Computed values

zinc-blende gallium monophosphide, complex of a Si-on-Ga substitution and a vacant Ga site (Si<sub>Ga</sub>–Va<sub>Ga</sub>), charge -1, spin 1/2, about C1 symmetry, nucleus: P with 4 Ga at 2.36 to 2.40 Å, 3.84 Å from the atom with the most spin by HSE06 hybrid DFT (remark: the isotropic part lacks core polarization) => isotropic ³¹P hyperfine coupling a 42.7 MHz, axial ³¹P hyperfine coupling b (A∥ = a + 2b) 17.2 MHz